Calculated properties

[GGA-PBE] Ir2ZrAl (P63/mmc): density = 12.31 g/cc, energy above the lowest-energy combination of other phases = 66 meV per atom, cohesive energy (E_coh) = 6.91 eV/atom, total density of states (TDOS) at EF = 0.47 per eV per atom
[r²SCAN+D3] Sb6O11 (P1): net magnetization = 0.00 μB/atom
[r²SCAN] Cs2Zn3N2S (C2): density = 4.64 g/cc, energy above the lowest-energy combination of other phases = 112 meV per atom, cohesive energy (E_coh) = 2.66 eV/atom
[HSEsol] RbCu2Br3 (Cmcm): net magnetization = 0.00 μB/atom
[r²SCAN+rVV10] Ca3(CN2)Te2 (C2/m): density = 3.79 g/cc, energy above the lowest-energy combination of other phases = 33 meV per atom, cohesive energy (E_coh) = 5.07 eV/atom
[GGA-PBE] Ag2HgSI2 (Cmc21): ΔEf = -0.24 eV/atom
[GGA-PBE] AgInF4 (I-4m2): volume per atom = 19.1 Å³ per atom
[r²SCAN] Na2Ni12As7 (P-6): ΔEf = -0.34 eV/atom